Crystal	Space group	Case	Method	Remark	Result
amorphous AlF3	-	reaction AlI* + F* + HI(g) → AlI2* + HF(g) at a top Al atom (originally bonded to 5 F), 1.39 nm² cell	rev-vdW-DF2//r²SCAN+rVV10	not checked against measurements; one site of one small amorphous model	reaction energy for uptake of the ligand 0.63 eV
o-Hf0.25Zr0.75O2 (Pca2₁, polar)	-	zero stress, one Zr24Hf8O64 SQS supercell, coherent switching path through the t-phase	DFT (r2SCAN)	the same calculation in r2SCAN+rVV10 missed its lab check; real films switch at far lower fields	Ec,int from the path's maximum slope, forward direction 12.4 MV/cm; intrinsic coercive field from max. dE/dP along the path, backward switching 12.3 MV/cm
V_O defect in the interface region of a-Al2O3 on a-InGa3Zn2O8	-	0.4 Å deep in the a-Al2O3 layer measured from interface 2, bonded to 2 Al, 1 Ga and 1 In	DFT (r2SCAN)	one site in one model; one charge is only metastable; a nearby site is lower; a lower state of another sort isn't counted; the same calculation in HSE06 missed its lab check	trap energy ET − EV for the +1/0 transition, with respect to the a-InGa3Zn2O8 valence band 1.89 eV
4H-SiC	P63mc	Cd on Si's site, on the hexagonal site of Si, net spin 1 μB at charge -1 and 0 μB at charge -2	DFT (r2SCAN)	from an extrapolated curve; such barriers missed their lab check, and real ones can be far lower	height of the crossing point above the initial-state minimum in the configuration coordinate diagram, hole capture at q = -2 1.41 eV
Co–Re pair (neutral atoms, isolated)	-	lowest-energy state found, zero impact parameter, as a function of c.m. collision energy	scalar-relativistic MP2	not checked against measurements; lacks spin-orbit coupling, which matters here; far from CCSD(T), as second order isn't enough	distance of closest approach r0 at E = 10 eV 1.420 Å; distance of closest approach r0 at E = 30 eV 1.263 Å
InAs	F-43m	In-site Cd at the (111) ISF, charge state -1	HSE06 on r²SCAN geometries (VASP)	not checked against measurements; uncertain by about 0.005 eV from the potential step across the fault	dopant segregation energy at the site closest to the fault plane, taken from the side of the polar fault with the lower dopant energy, negative values meaning segregation is favored 0.019 eV; minimum segregation energy over sites near the planar fault, for the side of the polar fault on which the defect has the lower energy, negative if bound to the fault 0.000 eV
low-density non-crystalline InGaZnO4 (mass density 4.75 g/cm³)	-	Ga atom (neighbours O at 1.82, 1.84, 1.88 and 1.89 Å; nearest metal In at 2.79 Å; 4.7 Å from the defect) at an O vacancy (charge +1; the missing O was bonded to 3 In and 1 Ga; nearest metals In at 2.0 Å, In at 2.3 Å, In at 2.5 Å, Ga at 2.7 Å and Zn at 3.5 Å)	HSE06 on r²SCAN geometries	a learned potential made the glass; this form is never the stable one in HSE06	s-projected atomic spin population (PAW sphere) 0.004 electrons; np↑ − np↓ within the atomic PAW sphere 0.003 electrons; nd↑ − nd↓ in the atom's PAW sphere 0.001 electrons
CF3CHCHC(CF3)O on the Al-terminated (001) surface of θ-phase CuAl2	-	-	detailed balance with unit sticking on rev-vdW-DF2	this method missed its lab check on binding energies	log10 of the rate constant for desorption in s⁻¹ at 200 °C -14.9; log10 of the rate constant for desorption in s⁻¹ at 300 °C -8.8; log10 of the rate constant for desorption in s⁻¹ at 400 °C -4.6
fluorinated m-ZrO2(-111), F areal density 18.0 × 10¹⁴ cm⁻²	-	top Zr atom (originally bonded to already come out onto the surface, 6.4 Å from its site, and has 6 F) carrying 2 I (the surface has 2 F fewer), on a reconstructed surface, cell area 1.33 nm²	r²SCAN+rVV10	a state may be metastable; the surface has many rebuilt forms, and lower ones may exist; the surface is metastable, as it has a lower form	atomic charge of Zr from Bader analysis 2.49 e; sum of the Bader charges of the ligands -1.03 e; outward movement of the Zr atom 0.01 Å; bond length from the Zr atom to its nearest bonded surface atom 2.19 Å; remaining surface coordination of the Zr atom, ligands excluded 3
TiN	Fm-3m	F migration by the interstitial mechanism	r²SCAN + harmonic transition-state theory	not checked against measurements; most of the impurity would be trapped at vacancies, so a measured diffusivity would be lower	log₁₀[D(100 °C)/(m² s⁻¹)] -21.3; log₁₀[D(400 °C)/(m² s⁻¹)] -14.5; log₁₀[D(800 °C)/(m² s⁻¹)] -11.3; diffusion activation energy Q (from the slope of the Arrhenius plot at 400 °C) 1.14 eV; log₁₀[D₀/(m² s⁻¹)] at 400 °C -5.9
SiCl3CH3(ads) → SiCl2CH3(ads) + Cl(ads) on Si-terminated CoSi2(111)	-	-	r²SCAN+rVV10//rev-vdW-DF2	the same calculation in rev-vdW-DF2 missed its lab check	Ea from the adsorbed reactant 0.98 eV; transition-state energy relative to the gas-phase reactant 0.55 eV
one Nb atom on free-standing graphene with a divacancy whose 4 rim atoms are replaced by N	-	-	r²SCAN+rVV10	this method missed its lab check	E_ads at the most favorable site, referenced to the isolated atom, positive for binding 7.97 eV; transition-state energy for penetration relative to the free atom -7.10 eV; energy at the most stable site relative to bulk Nb -1.21 eV; energy at the through-sheet saddle point with respect to bulk niobium -0.34 eV; energy relative to an adatom on the pristine sheet at its deepest site -6.73 eV; energy difference between the penetration transition state and an adatom on the pristine sheet, positive if the transition state is higher -5.86 eV
gas-phase reaction WCl5(NMe2) → WCl4(NMe2) + Cl	-	-	PBE0-D3(BJ)	-	ΔH_diss(298 K) of the bond 221.6 kJ/mol; entropy of reaction at 298 K and 1 bar 145 J/(mol K)
gaseous AsHBr2⁻	-	doublet, anion of: dibromoarsine	ωB97X-D3(BJ)	-	As partial atomic charge (Hirshfeld) 0.01 e; H partial atomic charge (Hirshfeld) -0.04 e; Hirshfeld (stockholder) charge of each Br atom -0.49 e; net Hirshfeld spin population at the As site 0.84; net Hirshfeld spin population at the H site 0.02; spin population (Hirshfeld) of each bromine atom 0.07
Si2H6 adsorbed on W(110), with half a layer of O in threefold hollows (2×1)	-	coverage 0.88 per nm², intact	r²SCAN+rVV10	at best metastable, as a reacted form is lower in r2SCAN+rVV10	energy cost of deforming the surface to its adsorbed geometry 0.11 eV; deformation energy of the adsorbate 0.12 eV; interaction term of the adsorption energy, with adsorbate and surface in their deformed geometries -0.82 eV; non-local van der Waals contribution to the adsorption energy -0.36 eV
2H-WSe2	-	Pb replacing W	DD-RSH-CAM	-	lowest stable charge state q -2 e
a-HfO2 (6.7 OH/nm²)	-	reaction SiMe2(tBu)(NMe2) → SiMe2(tBu)* + NMe2* (with further changes of bonds; SiMe2(tBu)(NMe2) = (tert-butyl)(dimethylamino)dimethylsilane), 1.19 nm² supercell	r²SCAN+rVV10	this method missed its lab check on barriers; a lower path may exist; one patch of a glass that a learned potential made	Ea from the adsorbed state 2.02 eV; apparent barrier (transition state vs. separated reactants) 0.83 eV
an O vacancy with added NH near the interface of amorphous HfO2 on amorphous In3GaZn2O8	-	0.5 Å into the amorphous In3GaZn2O8 from interface 1	hybrid DFT (HSE06)	one site in one model; shallow levels aren't counted; the passivant doesn't stay bonded at the defect; includes a wider rearrangement of the stack	thermodynamically stable charge state with EF at the valence band maximum of amorphous In3GaZn2O8 4 e; q at EF = E_CBM of amorphous In3GaZn2O8 0.00 e
hole-induced peroxide defect in amorphous In2O3 (self-trapped holes, net charge +2)	-	residing within a few Å of oxygen at the upper edge of the valence band, initially bound to indium at 2.06, 2.12 and 2.35 Å, EF at the bottom of the conduction band, relative to the film without defects	DFT (r2SCAN)	a learned potential made the glass; not checked against measurements, and a related check on crystals missed; one site in one model	defect formation energy, q = +2 1.40 eV
Y–Xe pair (neutral atoms, isolated)	-	putative electronic ground state	scalar-relativistic r²SCAN	-	energy gap between the two lowest electronic configurations found at 3.75 Å 0.10 eV
gaseous RhCp(PMe3)	-	name: (cyclopentadienyl)(trimethylphosphine)rhodium	PBE0-D3(BJ)//ωB97X-D3(BJ)	the singlet is spin-contaminated, so the true gap may differ much; a ground state's spin is unsure	relative electronic energy of the singlet (triplet = 0) 0.12 eV
amorphous InGaZnO_x (In/Ga/Zn molar ratio 3/2/1)	-	Ga atom (bonded to 4 O; 3.75 Å from the defect) at an O vacancy (charge +2; the missing O was bonded to 2 In, 1 Ga and 1 Zn; nearest metals Zn at 2.5 Å, In at 2.8 Å, Ga at 2.8 Å, In at 3.3 Å and In at 3.5 Å)	HSE06 on r²SCAN geometries	such values missed their lab check; a learned potential made the glass; includes a lasting rearrangement of the glass	⁷¹Ga quadrupolar coupling constant C_Q -16.0 MHz
hcp Ru(0001) / melt-quenched TaN (thickness ≈ 20 Å) / hcp Ru(0001) trilayer	-	lowest-E of 3 small models, layers in order from the bottom up, parallel close-packed rows	DFT (r2SCAN)	this method missed its lab check; a learned potential made the glass; it has moments that may be an artifact	W_sep (rigid) at the weakest rigid cut 4.08 J/m2; relaxed work of separation at the weakest unrelaxed cut 1.89 J/m2; W_sep (rigid), lower Ru to TaN 4.68 J/m2; rigid work of separation between the TaN and the upper Ru 5.03 J/m2
Si2N2O	Cmc21	O vacancy, lowest formation energy configuration for each q	hybrid DFT (HSE06)	the supercell may bias an open shell's anisotropy; it may have changed its form; not checked against measurements	formation enthalpy change of the defect in charge state -1 with +2% equibiaxial strain in the (001) plane, Fermi energy at the valence-band edge 122 meV
wurtzite GaN	P63mc	H in an interstitial position paired with S replacing N, charge 0, Cs symmetry, local vibrational mode: the highest of 3, mainly a stretch of Ga-H	RPBE at r²SCAN's lattice	-	harmonic vibrational frequency 1810 cm⁻¹
SiMe2Cl2 adsorbed on fluorinated α-Al2O3(0001), with 15.3 bridging F per nm²	-	molecular adsorption, coverage 0.73 nm⁻²	ωB97M-V//r²SCAN+rVV10	not checked against measurements	adsorbate binding energy Eb (more negative = stronger binding) -0.36 eV
amorphous indium gallium zinc oxide (In:Ga:Zn = 4:1:1 in atomic ratio) with interstitial hydrogen	-	q = +1, O–H group with O–In = 2.13, 2.21 Å and H···O = 1.77 Å to the next O	DFT (r2SCAN)	a learned potential made the glass; this method's wavenumbers just missed their lab check	harmonic O-H stretching frequency 3264 cm⁻¹; bond length d(O-H) 0.987 Å; QTAIM charge of H 0.61 e
diamond (C)	-	F at a substitutional site, charge 0, spin 3/2, about C3v symmetry, nucleus: C with 4 C at 1.54 to 1.55 Å, 2.53 Å from the atom with the most spin, mean of 3 alike	PBEsol on HSE06 geometries	a state with opposed spins is lower; not HSE06's ground state	isotropic HFCC for ¹³C 4.03 MHz; b(¹³C) (where A∥ = a + 2b) -0.37 MHz; integrated spin magnetization in the atom's Voronoi volume 0.017 electrons
Ge-I	-	F in an interstitial position paired with C at a substitutional site, experimental lattice constants, q = -1	DFT (r2SCAN)	-	Bader charge on a single Ge atom at 4.3 Å from the defect centre 0.03 e; 2-atom average of the Ge net atomic charge (Bader) at 4.9 Å from the defect center -0.02 e
NiSi2	Fm-3m	Sc on Ni's site	DFT (PBEsol)	not checked against measurements	defect relaxation volume 19.8 Å³; biaxial strain coefficient of the formation energy, (001) plane, tensile strain positive -113 meV/%; strain derivative of the defect formation energy under uniaxial tension along [100] -33 meV/%
LaMo6S8	R-3	r2SCAN structure	r²SCAN + Boltzmann transport with a constant mean free path	not checked against measurements	relative resistivity change in a transverse magnetic field (orbital effect, averaged over three axes, B times mean free path of 100 T nm) 1.3 %; relative resistivity change in a transverse magnetic field (orbital effect, averaged over three axes, B times mean free path of 1000 T nm) 35 %; orbital LMR at B × MFP = 100 T nm (mean of three axes) 0.55 %; orbital LMR at B × MFP = 1000 T nm (mean of three axes) 18 %
chlorine incorporated in place of oxygen in the amorphous Ga2O3 network	-	site-averaged value	HSE06 (relaxed in HSE06)	a learned potential made the glass; not checked against measurements	ΔE_rxn of O vacancy filling (½Cl2 reference, charge 0 → +1, EF = EC, negative when favored) -0.26 eV; ΔE_rxn of O vacancy filling (½Cl2 reference, charge +2 → +1, EF = EC, negative when favored) -2.25 eV